Calculations on the barium strontium molybdenum oxide Ba3SrMo4O16 in P1 with DFT-r2SCAN yield a bulk modulus of 65 GPa. Calculations on the Y-Rh-Zn compound Y2RhZn2 in C2/c with DFT-r2SCAN yield an elastic constant (C44) of 19.7 GPa, an elastic constant (C55) of 28.9 GPa, an elastic constant (C66) of 20.1 GPa, an elastic constant (C15) of -21.3 GPa, an elastic constant (C25) of 8.2 GPa and an elastic constant (C35) of -18.5 GPa. Calculations on the barium samarium copper oxide Ba4Sm2Cu2O9 in P-4n2 with DFT-r2SCAN (remark: 4f levels left out) yield an energy above hull of 0.0 meV/atom, a density of 6.81 g/cm³ and a net moment without 4f moments of 0.00 μB per formula unit. Calculations on the silver bismuth fluoride Ag3BiF7 in Cm with DFT-HSE06 yield a theoretical band gap of 0.77 eV. Calculations on the europium zinc germanide EuZnGe in P63/mmc with DFT-r2SCAN yield an interband ε2 (0.5 eV) of 28, an interband ε2 (0.75 eV) of 11, an interband ε2 (1 eV) of 9.0, an interband ε2 (1.25 eV) of 12, an interband ε2 (1.5 eV) of 14 and an interband ε2 (2 eV) of 18. Calculations on Au2K6ICl3 in C2/m with r²SCAN+rVV10 yield a nearest neighbours (K–Cl) of 3.10 Å, a nearest neighbours (K–Au) of 3.28 Å and a nearest neighbours (K–I) of 3.39 Å. Calculations on AgTeSe2 in Pmn21 with r²SCAN+rVV10 yield a unscreened plasma energy of free electrons of 2.70 eV, a least unscreened plasma energy over polarisations of 0.96 eV, a lowest plasmon of 17.28 eV, a sunlight absorbed by an opaque piece of 60 %, a daylight through a 10 nm film of 46 % and a width of hyperbolic range of 1.29 eV. Calculations on the V-W-Mo compound V4WMo3 in Pmmm with DFT-r2SCAN yield an elastic constant (C11) of 394 GPa, an elastic constant (C12) of 164 GPa, an elastic constant (C13) of 164 GPa, an elastic constant (C22) of 327 GPa, an elastic constant (C23) of 237 GPa and an elastic constant (C33) of 329 GPa. With DFT-r2SCAN, we obtain for the tantalum vanadium boride Ta2VB2 in P4/mbm an interband ε2 (3 eV) of 16 and an interband ε2 (5 eV) of 12. With DFT-r2SCAN, we obtain for the bismuth iridium sulfide BiIr4S8 in C2/m a reflectance (450 nm) of 45 %, a reflectance (550 nm) of 45 %, a reflectance (633 nm) of 44 % and a reflectance (650 nm) of 43 %. With r²SCAN+rVV10, we obtain for the tin bismuth phosphide SnBiP in C2/m a states at Fermi level with spin-orbit coupling of 0.38 per eV per atom. With DFT-r2SCAN, we obtain for Bi2CuMnS5 in Cmc21 a band centre from the Fermi level (filled shells, Mn 3d) of -3.33 eV, an electrons per atom (filled shells, S 3p) of 4.8 and a band centre from the Fermi level (filled shells, S 3p) of -3.20 eV.